compound & symmetry & system & theory & result \\
\hline
triclinic AuAg$_{3}$S$_{6}$ & P1, no. 1 & - & r²SCAN & shear modulus (Hill average) 15.07 GPa; Young's modulus (Hill average) 40.63 GPa; Poisson's ratio (Hill average) 0.348; longitudinal speed of sound in a polycrystal 3.377 km/s; transverse speed of sound in a polycrystal 1.630 km/s; elastic Debye temperature 198.1 K \\
monoclinic Mg$_{4}$S$_{2}$I$_{3}$Br & Cm, no. 8 & lattice fixed to that of Mg$_{4}$Se$_{2}$I$_{3}$Br & PET-OMat-S+D3(BJ) (machine-learned potential) & shear modulus (Hill average) 9.64 GPa; Young's modulus (Hill average) 23.77 GPa; Poisson's ratio (Hill average) 0.233 \\